DFT results

silicon-I, point defect Fe_Si, charge -1, spin 5/2, about Td symmetry, nucleus: Fe with 4 Si at 2.39 Å, part of the defect and with the most spin / HSE06 / ∫(ρ↑ − ρ↓) dV over the atom's Voronoi cell: 3.848 electrons / s-orbital spin population in the atom's PAW sphere: 0.028 electrons / p-projected spin magnetization within the atom's PAW sphere: 0.138 electrons / d-orbital spin population in the atom's PAW sphere: 3.355 electrons